DFT results

Crystal & Space group & System & Theory & Remark & ΔE$_f$ [eV] \\
\hline
monoclinic SnSi$_3$O$_8$ & C2/m & neutral Si vacancy (VSi) (site 2 of 2), 48-atom cell, from the pure elements & r2SCAN meta-GGA & - & 14.65 \\
GeSi6 & Cm & neutral Si vacancy (site 1 of 12), 42-atom cell, Si-rich & PET-OMat-S (machine-learned potential) & - & 2.69 \\
orthorhombic ZrPtGe$_2$ (zirconium platinum germanide) & Pmn2$_1$ & neutral Zr interstitial (Zr$_{\mathrm{i}}$), 32-atom cell, from the pure elements & PET-OMAD-S (machine-learned potential) & - & 0.51 \\
monoclinic WRu$_3$O$_8$ (tungsten ruthenium oxide) & P2/m & neutral C interstitial defect (C$_{\mathrm{i}}$), 24-atom cell, from the pure elements & DFT (PBE) & - & 3.39 \\
Sb2AsS2 & C2/m & neutral Sb vacancy (5-fold site), 30-atom cell, from the pure elements & rSCAN & doubtful: it includes the strain energy of another functional's geometry & 2.24 \\
trigonal Ga$_6$P$_5$As & P3m1 & neutral antisite As on the P sublattice (AsP) (site 2 of 5), 36-atom cell, from the pure elements & DFT (PBEsol) & doubtful & 0.21 \\
Zn3SSeTe & P3m1 & neutral S antisite on the Se site (S_Se), 24-atom cell, from the pure elements & r2SCAN meta-GGA & doubtful: it includes the strain energy of another functional's geometry & -0.21 \\
GaAlS3 & P-1 & neutral S-on-Al antisite, 30-atom cell, from the pure elements & DFT (PBE) & - & 4.82 \\